Computed values

[B3LYP-D4/C-PCM with no outer waters] Cr(NO₃)(OH)(H₂O)₄⁺ (aq), octahedral, quartet, ligand bound by 1 O; ligand, in any protonation state: nitrate (remark: a structure keeps a stray imaginary mode): distance from the most positive H to its bonded O atom = 0.973 Å, zero-point vibrational energy = 343.2 kJ/mol, coordination number of chromium = 6
[ωB97X-D3(BJ)] gaseous AsH(NEtMe)2, name: bis(ethylmethylamino)arsine: As–H distance (center to ligand) = 1.523 Å, As–N distance (center to ligand) = 1.837 Å, H–As–N angle = 93 deg, N–As–N interatomic angle = 109 deg
[LAK on r2SCAN geometries] amorphous Ga-Zn oxide (Ga:Zn = 2:1), O atom (bonded to 3 Ga at 1.80 to 2.04 Å), defect-free, quenched sample 6 (remark: such values missed their lab check; a learned potential made the glass): nuclear quadrupole coupling constant C_Q of ¹⁷O = 5.55 MHz
[harmonic transition-state theory on RPBE//rev-vdW-DF2] reaction Mo((CH3)3CN)2(N(CH3)2)2* → Mo(CH3C(CH2)(CH3)N)((CH3)3CN)(N(CH3)2)2* + H* on Si-terminated tetragonal MoSi2(112) precovered with 19.4 Mo per nm², supercell area of 1.65 nm² (remark: an adsorbed state may be short-lived; may be too fast, as any rise to the separated fragments isn't counted): decadic logarithm of the forward rate coefficient in s⁻¹ at 200 °C = 7.8, decadic logarithm of the forward rate coefficient in s⁻¹ at 300 °C = 8.7, decadic logarithm of the forward rate coefficient in s⁻¹ at 400 °C = 9.4